First-principles data

formula & symmetry & system & functional & remark & result \\
\hline
Cs2RhCl6 & I4/mmm & - & r²SCAN+rVV10 & - & volume 28.5 Å³ per atom \\
monoclinic CsCu2F5 & C2/c & - & r2SCAN & - & largest atomic moment 0.74 μB; magnetisation 0.00 T; lead of parallel spins over the best other order -49 meV per magnetic atom \\
Ni4Sb2O9 & Cc & - & r²SCAN+U & - & theoretical least direct gap 1.76 eV \\
Ba2CoMnO6 & Pmma & double counting: following, kelvin: 600 & PBEsol+DMFT at 600 K, paramagnetic & - & gap of the paramagnet by DMFT 0.0 eV; paramagnet's largest lasting local moment along one axis by DMFT 2.9 μB; largest instantaneous local moment along one axis by DMFT 3.08 μB \\
monoclinic BaCrSe3 & P21 & - & r²SCAN+rVV10 & the magnetic order is undecided & magnetic moment 0.60 μB per atom \\
CsAuThTe3 & Cmcm & - & r²SCAN+rVV10 & - & density 7.22 g/cm³; energy above competing phases -42 meV/atom; cohesive energy 4.26 eV/atom \\
LiCuGe & P-6m2 & no spin & r2SCAN & - & volume 14.2 Å³ per atom \\
trigonal BaN2OW & P3m1 & - & r2SCAN & - & magnetic moment 0.00 μB per atom \\